DFT results

Ca₂InRuO₆ [P2₁/c], at a temperature of 600 K by DFT (r2SCAN) => κL along a in a single 100 nm grain 2.3 W/m-K, single-grain lattice thermal conductivity κl (b axis, 100 nm grain) 2.3 W/m-K, intragrain lattice thermal conductivity along c for a grain size of 100 nm 2.3 W/m-K
Mo₂C (dimolybdenum carbide) [P3̄1m], at a temperature of 600 K by DFT (r2SCAN) (remark: metallic, and in good metals electrons carry most of the heat; by r2SCAN, their part is 15 W/(m K) at 300 K; the lattice part leaves out scattering by electrons, so may be too high) => κL along a in a single 100 nm grain 6.8 W/m-K, single-grain lattice thermal conductivity κl (b axis, 100 nm grain) 6.8 W/m-K, intragrain lattice thermal conductivity along c for a grain size of 100 nm 5.9 W/m-K